Simulation summary

Al2FeO4 spinel
functional: PBEsol
largest local spin magnetic moment μ_spin: 3.104 μB

AsLiMn(100) surface (space group P4/nmm, No. 129), 5.7 Å film
functional: PBE
remark: not the ground state
largest local spin magnetic moment μ_spin: 2.859 μB